First-principles data

Compound & Space group & Functional & Formation energy [eV per atom] \\
\hline
Cd(C$_4$H$_3$O$_2$N$_2$)Cl·H$_2$O & P2$_1$/c & r2SCAN+rVV10 & -0.6 \\